Simulation summary

* Sn₂Si₃CGe₄ (Cm, No. 8): PBE (remark: doubtful: it includes the strain energy of another functional's geometry) Si₅CGe₄–Sn₅CGe₄ mixing energy (Imm2 endmembers as reference) 56.84 meV atom⁻¹